Simulation summary

Pt2PbO4 (No. 2), copper atom occupying a platinum lattice site (Cu_{Pt}) (site 3 of 4), 1 in 8; PBEsol; density of states N(E) averaged over approximately EF ± 0.4 eV: 0.349 states/eV per atom
Ge3Si2C (No. 156), antimony atom occupying a silicon lattice site (Sb_{Si}) (site 1 of 2), 1 in 8; AM05; density of states N(E) averaged over approximately EF ± 0.4 eV: 0.173 states/eV per atom